First-principles data

At the r2SCAN+rVV10 level, CH4 adsorbed on dehydrated a-SiO2 with strained, exposed Si sites and a free OH density of 1.4 nm⁻² (non-dissociative adsorption, θ = 0.69 nm⁻²) (remark: one small patch, and a learned potential made the glass; the surface is metastable, as it has a lower form) shows a net atoms-in-molecules (Bader) charge on the adsorbate of 0.01 e and a vacuum-level change caused by the adsorbate of -0.04 eV.